Calculated properties

With DFT (PBEsol), we obtain for Zn2STe in P3m1, trigonal (under biaxial strain of +1% in the (0001) plane) an atomic volume of 23.8 Å³ per atom.
With DFT (PBEsol), we obtain for Cu2AgSn in P-6m2, hexagonal a calculated band gap of 0.00 eV.